First-principles data

SevenNet-0 (machine-learned potential) run on Cu3Rh2Ba (P6/mmm, no. 191) (remark: without LO-TO splitting) finished: highest phonon wavenumber at q = 0 (without LO–TO splitting) = 250 cm-1
PET-OMat-S (machine-learned potential) run on Hg3Cd3S2Se4 (P3m1, no. 156) (remark: without LO-TO splitting) finished: highest phonon wavenumber at q = 0 (without LO–TO splitting) = 256 cm-1
r²SCAN run on ordered Hf0.25Zr0.75Pd2 (Immm, no. 71) finished: frequency of the lowest Γ-point optical mode (negative values denote imaginary frequencies) = 23.65 cm-1
v2-sregTM run on Pd7In (I4/mmm), +3% uniaxial strain along [100] finished: near-Fermi-level density of states (DOS, window half-width ≈ 0.2 eV) = 1.220 states/eV per atom
PET-MAD-S 1.6 (machine-learned potential) run on PbLu (Cmcm, no. 63) finished: volume per atom = 27.2 Å3/atom
HSE06 run on ordered Cd0.25Zn0.75Se0.75Te0.25 (R3m, no. 160) finished: enthalpy of formation = -0.76 eV per atom
PBEsol run on stannite CdCu2SiTe4, uniaxially strained by -1% along [100] finished: calculated band gap = 0.38 eV
r²SCAN-L run on Zr3La (P4/mmm, no. 123) (remark: doubtful: it includes the strain energy of another functional's geometry) finished: enthalpy of formation = 0.12 eV per atom